Simulation summary

1. Rb₂Cu₂TiSe₄ (space group P4₂/mcm, No. 132): r2SCAN+rVV10 shear modulus 21 GPa, Young modulus 52 GPa
2. Ti₂Ta₂O₉ (space group Cmcm, No. 63): DFT (r2SCAN) shear modulus 47.4 GPa, Young modulus 128 GPa
3. Dy₂Pd₂Pb (space group P4/mbm, No. 127): DFT (r2SCAN) shear modulus 30 GPa, Young modulus 82 GPa
4. InTaCl₃ (space group R3̄, No. 148): r2SCAN+rVV10 shear modulus 8 GPa, Young modulus 23 GPa